According to r2SCAN+rVV10 shifted to the HSE06 gap, Y₂TlCsSe₄ (space group No. 187) has a refractive index in the long-wavelength limit of 2.49, an electronic contribution to the dielectric constant of 6.20, a refractive index at a wavelength of 589 nm of 2.68, a zero-frequency electronic birefringence Δn(0) of 0.023, an optical anisotropy Δn (589 nm) of 0.028 and a direct absorption onset at α = 1 μm⁻¹ of 3.07 eV.